Calculated properties

| crystal | space group | case | theory | remark | result | lab value |
|---|---|---|---|---|---|---|
| CaYFe4Si4 | P4/mmm, No. 123 | - | r2SCAN | - | ΔE_f -0.46 eV atom⁻¹ | - |
| BiNbReO6 | Pc, No. 7 | transition: Néel | HSE06 fit to orders | - | Néel temperature in the mean-field approximation from a fit to HSE06 energies of magnetic configurations 349 K; Curie-Weiss temperature from HSE06 energy mapping -606 K; magnon bandwidth from HSE06 energy mapping 69 meV; magnon velocity from HSE06 energy mapping 44.0 km/s | - |
| MnMoTeO6 | P2_12_12, No. 18 | - | r2SCAN | - | magnetization M 0.00 μ_B/atom | - |
| MnScO3 | Cm, No. 8 | - | r2SCAN | - | mean atomic volume 11.1 Å^3/atom | - |
| (1 1 0)-oriented Mn4GaGe surface | P2/m, No. 10 | - | r2SCAN | - | γ_surf 1.10 J/m2 | - |
| CaCd2Cl6 | Pnnm | - | r2SCAN | - | mean atomic volume 25.9 Å^3/atom | - |
| (1 0 0)-oriented Ba4TiAs4 surface | P-43n, No. 218 | - | r2SCAN | - | γ_surf 0.66 J/m2 | - |
| In2TeSe5 | P-1, No. 2 | - | r²SCAN+rVV10 | - | computed min. direct gap 1.16 eV | - |
| BaB3C2N | Pmma | - | the RPA on formation and cohesion (on r²SCAN's orbitals) | - | RPA cohesive energy 5.81 eV atom⁻¹; random-phase-approximation (RPA) formation energy -0.45 eV atom⁻¹ | - |
| spinel CoFe2O4 | - | - | r²SCAN+U | - | largest site-resolved magnetic moment 4.00 μ_B; spontaneous magnetization 1.08 T; magnetic energy difference ΔE = E_other − E_FM (lowest-energy other order) -93 meV per magnetic atom | saturation magnetisation = 0.53 T (spinel, saturation) |
| Tl2Re3Cl18 | P1, No. 1 | - | r²SCAN+rVV10 | - | mean atomic volume 25.8 Å^3/atom | - |
| CsBeVS3 | Pnma, No. 62 | - | r2SCAN | the magnetic order is undecided | largest site-resolved magnetic moment 1.72 μ_B; spontaneous magnetization 0.17 T; magnetic energy difference ΔE = E_other − E_FM (lowest-energy other order) 0.0 meV per magnetic atom | - |
| Sc4B | P-3m1, No. 164 | - | r2SCAN | the magnetic order is undecided | magnetization M 0.40 μ_B/atom | - |
| Co3Se4 | P2/m, No. 10 | - | r2SCAN | - | magnetization M 0.00 μ_B/atom | - |
| Co3NiAlSi3 | P21 | (210) surface, no spin | r2SCAN | - | γ_surf 2.21 J/m2 | - |
| ScAlO3 | R3c, No. 161 | - | derived from r²SCAN and from AFQMC on cohesion (with the RPA's size correction) | - | volumetric cohesive energy from auxiliary-field quantum Monte Carlo 0.688 eV/Å³ | - |
| (0 0 1)-oriented CsSi surface | I4_1/acd, No. 142 | - | r2SCAN | may be polar | γ_surf 0.35 J/m2 | - |
| LiInSnP2S | Pca2_1, No. 29 | - | r2SCAN | - | computed electronic band gap 1.80 eV | - |
| Zr2B2N | R-3m, No. 166 | - | r2SCAN | - | magnetization M 0.00 μ_B/atom | - |
| Cr5B | I-4m2 | - | r2SCAN | - | D_calc 6.63 g/cm^3; energy relative to the most stable decomposition products 9 meV/atom; atomization energy per atom 4.07 eV atom⁻¹; DOS at E_F 0.27 per eV per atom | - |
| PbCu2O3 | C2/c, No. 15 | - | r²SCAN+U | - | D_calc 7.76 g/cm^3; energy relative to the most stable decomposition products 35 meV/atom | - |
| ErCoO3 | Pnma | - | r²SCAN+rVV10 | - | ΔE_f -2.73 eV atom⁻¹ | - |
| (1 1 1)-oriented W3Al surface | Pm-3n, No. 223 | - | r2SCAN | - | γ_surf 3.46 J/m2 | - |
| ScRh3O6 | P2_1/c, No. 14 | - | r2SCAN | - | ΔE_f -1.62 eV atom⁻¹ | - |
| Sn2IrO6 | P2_1/c, No. 14 | - | r²SCAN+rVV10 | - | magnetization M 0.00 μ_B/atom | - |
| MgScNb2N5 | P2/m | - | r2SCAN | - | D_calc 4.64 g/cm^3; atomization energy per atom 6.07 eV atom⁻¹ | - |
| Hf2Si | Fddd | (011) surface | r2SCAN | - | work function φ 3.38 eV | - |
| BaRu6O12 | I4/m | double counting: following, bands: r2scan, kelvin: 600 | r²SCAN+DMFT at 600 K | - | DMFT magnetic-ion character of the band-edge states (lesser of the two edge values, 0 if there is no gap or a broad band defines it) 0.00 % | - |
| (3 3 1)-oriented V2MoIn surface | Fm-3m, No. 225 | - | r2SCAN | - | γ_surf 2.12 J/m2 | - |
| ZnTa2N4 | R-3, No. 148 | - | r2SCAN | - | D_calc 7.60 g/cm^3; energy relative to the most stable decomposition products 96 meV/atom; atomization energy per atom 6.15 eV atom⁻¹ | - |
| α-Al2O3 | R-3c | - | r2SCAN | - | incompressibility 256 GPa | bulk modulus = 250 GPa (ceramic, 293 K, 99.8% Al2O3, 0.2% MgO, 96% dense) |
| Sn2VO4 | P4_2/mbc, No. 135 | - | r²SCAN+U+rVV10 | - | D_calc 5.70 g/cm^3 | - |